Calculated properties

3R-MoS2 [R3m], sheet, 2 layers
functional: non-SCC DFTB+LJ (tight binding)
CBM effective mass: 0.60 mₑ

Al2CS [R3m]
functional: DFT (PBEsol)
remark: without LO-TO splitting
maximum zone-center phonon frequency (no LO-TO splitting): 731 cm^-1

rock-salt SnTe(001) surface [Fm-3m], 9.4 Å thick
functional: SevenNet-l3i5 (machine-learned potential)
E_surf: 0.2 J/m^2

CdGeAs2, thin film exposing the (110) face, ≈8-Å-thick layer with the outermost As substituted by N, indices in the ordered crystal's lattice basis
functional: DFT (r2SCAN)
E_vac − E_VBM: 5.1 eV